Calculations on the neutral V_Sn defect in Li4Au2SiSn (R3m) (32-atom supercell, referenced to the pure elements) with AM05 (remark: doubtful: it includes the strain energy of another functional's geometry) yield a formation enthalpy of 1.3 eV.
With PBEsol+D3, we obtain for the neutral Cl_P defect in Ba2PCl (R-3m) (28-atom supercell, referenced to the pure elements) (remark: doubtful: it includes the strain energy of another functional's geometry) a formation enthalpy of -1.2 eV.
With MACE-MPA-0 (machine-learned potential), we obtain for the neutral V_Sn defect in SnPtTe4 (P2/m) (24-atom supercell, referenced to the pure elements) (remark: doubtful: it includes the strain energy of another functional's geometry) a formation enthalpy of 0.8 eV.
Calculations on a neutral Sn-on-Ge antisite in GeSi3C3Sn (P3m1) (32-atom cell, from the pure elements) with PET-OMAD-S (machine-learned potential) yield a formation enthalpy of 0.7 eV.
With r2SCAN meta-GGA, we obtain for a neutral W vacancy in hP12-WB2 (P63/mmc) (48-atom cell, B-rich) (remark: doubtful) a formation enthalpy of 1.0 eV.
Calculations on the neutral B_i defect in ZrBr3 (P63/mcm) (supercell size: 24 atoms, chemical potential limit: Zr-rich) with PBE+D3(BJ) yield a formation enthalpy of 3.6 eV.
Calculations on the neutral H_i defect in C49 TiSi2 (supercell size: 30 atoms, chemical potential limit: Si-rich) with PET-OMAD-S (machine-learned potential) yield a formation enthalpy of 0.8 eV.
With DFT-LDA, we obtain for a neutral Ge interstitial in Ge3Si5 (Amm2) (32-atom cell, Si-rich) a formation enthalpy of 3.3 eV.